Simulation summary

formula  symmetry  case  functional  remark  highest zone-center phonon frequency [cm-1]
MgCdZnO3  Cm  +3% shear strain between [010] and [001]  DFT-PBEsol  without LO-TO splitting  532